DFT results

| Crystal | Space group | Functional | Calculated band gap [eV] |
|---|---|---|---|
| Rb4Au2Te | I4/mmm | r2SCAN | 1.78 |
| Sc2O2(SO4) | I222 | an optimally tuned hybrid | 7.15 |